{"compound": "Mo1 Rh3 Zn2", "space_group": "No. 123", "method": "DFT-PBEsol", "frequency of the lowest Γ-point optical mode (negative values denote imaginary frequencies) [cm-1]": 102.6}
{"compound": "hexagonal BaBr2", "space_group": "P-62m", "system": "-3% uniaxial strain along [1-100]", "method": "GW (G0W0@r2SCAN)", "calculated minimum direct band gap [eV]": 6.124}
{"compound": "Hf2 Mg1 Pt2", "space_group": "No. 71", "method": "DFT-PBEsol", "bulk modulus [GPa]": 160}
{"compound": "Co3 Ni1 Rh2", "space_group": "No. 12", "method": "SevenNet-l3i5 (machine-learned potential)", "mean atomic volume [Å³ per atom]": 12.2}
{"compound": "Cd2HgZnSe2S2", "space_group": "Pmm2", "method": "Stillinger-Weber (force field)", "Hill shear modulus [GPa]": 31.85, "VRH Young's modulus [GPa]": 81.87, "highest phonon frequency at q = 0 for the cell used in the calculation [cm-1]": 421.4, "enthalpy of mixing ΔH_mix from the Pmm2 end members Cd2HgZnSe4 and Cd2HgZnS4 [meV atom⁻¹]": 6.398, "Hill-averaged Poisson ratio": 0.285, "longitudinal sound velocity v_l (polycrystalline) [km s⁻¹]": 4.233}
{"compound": "In2 Pb1 Rb2 Sn1", "space_group": "No. 99", "method": "MACE-MPA-0 (machine-learned potential)", "remark": "without LO-TO splitting", "ω_max(Γ) [cm-1]": 109}
{"compound": "Br5 Cs2 I1 Ti1", "space_group": "No. 107", "method": "DFT (LDA)", "calculated minimum direct band gap [eV]": 1.137}
{"compound": "TaTi2SiC4", "space_group": "P3m1", "system": "at 4.5 GPa", "method": "hybrid DFT (HSE06)", "calculated band-gap energy [eV]": 0.00}
{"compound": "C1 Ge5 Si2", "space_group": "No. 156", "system": "-1.5% axial strain in the [11-20] direction", "method": "DFT-PBEsol", "remark": "without LO-TO splitting", "ω_max(Γ) [cm-1]": 729}
{"compound": "Ca1 La2 Pt1 Sr1", "space_group": "No. 123", "method": "SG4", "mean atomic volume [Å³ per atom]": 37.8}
{"compound": "Au1 Ga1 S1 Te1", "space_group": "No. 24", "method": "DFT-PBEsol", "mean atomic volume [Å³ per atom]": 24.8}
{"compound": "Ge2 V1", "space_group": "No. 139", "method": "DFT (r2SCAN)", "ρ [g cm⁻³]": 7.502, "average nearest-neighbor distance ⟨d_NN⟩ [angstrom]": 2.638, "unit-cell parameter a [angstrom]": 3.259, "c-axis length [angstrom]": 8.177, "mean distance between the vanadium site and the 10 closest atoms [angstrom]": 2.677}
{"compound": "Cl2 I1 Rb1", "space_group": "No. 194", "method": "hybrid DFT (HSE06)", "mean atomic volume [Å³ per atom]": 47.9}
{"compound": "CaScAg2Pb2", "space_group": "P-3m1", "system": "on the lattice of CaScCu2Pb2", "method": "hybrid DFT (HSE06)", "density of states N(E) averaged over approximately E_F ± 0.2 eV [states/eV per atom]": 0.374}
{"compound": "C4 Mo2 Si1 Ta1", "space_group": "No. 156", "method": "DFT (r2SCAN)", "formation energy [eV atom⁻¹]": 0.04}
{"compound": "Ge2 Hf1 V2 Zr1", "space_group": "No. 107", "method": "DFT-PBEsol", "frequency of the lowest Γ-point optical mode (negative values denote imaginary frequencies) [cm-1]": 115.0}